| compound | space group | case | method | result | experiment |
|---|---|---|---|---|---|
| Fe3O2Br5 | C2/m | - | r2SCAN+U+rVV10 | density 3.61 g/cm³ | - |
| Na$_2$Pb$_2$Ge$_2$O$_7$ | P$\bar{3}$ | - | r²SCAN | density 6.01 g/cm³; energy above competing phases -2 meV/atom; cohesive energy 4.45 eV/atom | - |
| BiTi$_6$S$_8$ | P$\bar{6}$ | - | r²SCAN | density 4.66 g/cm³; energy above competing phases 101 meV/atom; cohesive energy 5.05 eV/atom; states at Fermi level 0.39 per eV per atom | - |
| CaCu$_2$P$_2$ | I4/mmm | - | r²SCAN | density 4.90 g/cm³; energy above competing phases 14 meV/atom; cohesive energy 3.98 eV/atom; states at Fermi level 0.251 per eV per atom | - |
| KAg$_2$F$_7$ | C2 | - | r²SCAN | density 4.08 g/cm³; cohesive energy 2.86 eV/atom | - |
| ZnTe | P6$_4$22 | - | r²SCAN | density 6.18 g/cm³; energy above competing phases 161 meV/atom; cohesive energy 2.28 eV/atom | ZnTe (F-43m): cohesive energy = 2.28 eV per atom (printed per chemical bond, four bonds per atom pair); ZnTe (sphalerite type, F-43m): density = 5.641 g/cm³ (298 K, X-ray diffraction) |
| Ti$_2$MnCo | Fm$\bar{3}$m | - | r²SCAN | density 6.75 g/cm³; cohesive energy 4.60 eV/atom; states at Fermi level 0.28 per eV per atom | - |
| LaVO$_3$(TeO$_3$) | P2$_1$ | no spin | r2SCAN+rVV10 | density 5.20 g/cm³; cohesive energy 5.66 eV/atom | - |
| CuMnF4 | C2/m | - | r2SCAN+U | density 4.67 g/cm³ | - |
| PdGeF$_6$ | R$\bar{3}$ | - | r²SCAN | density 4.87 g/cm³; energy above competing phases -89 meV/atom; cohesive energy 3.85 eV/atom | - |
| Rb$_2$FeO$_3$ | Fmmm | - | r2SCAN+U | density 3.70 g/cm³; energy above competing phases 91 meV/atom | - |
| Au$_2$ReBr$_6$ | I4/m | - | r2SCAN+rVV10 | density 6.48 g/cm³; energy above competing phases 116 meV/atom; cohesive energy 2.88 eV/atom | - |
| S2O3Cl4 | P3 | - | rev-vdW-DF2 | density 1.84 g/cm³; energy above competing phases 117 meV/atom | - |
| CsLi2Br3 | Cmcm | - | r2SCAN+rVV10 | density 3.58 g/cm³; energy above competing phases 11 meV/atom; cohesive energy 3.24 eV/atom | - |
| PbI$_2$ | P1 | - | PBE | density 5.16 g/cm³; cohesive energy 2.46 eV/atom | PbI2 (P-3m1): cohesive energy = 2.02 eV per atom (heats of formation); PbI2 (hexagonal, P-3m1): density = 6160 kg/m³, or 6.16 g/cm³ (298 K) |
| MgRu$_4$Sn$_3$ | R$\bar{3}$m | - | r²SCAN | density 10.21 g/cm³; energy above competing phases -14 meV/atom; cohesive energy 4.75 eV/atom; states at Fermi level 0.30 per eV per atom | - |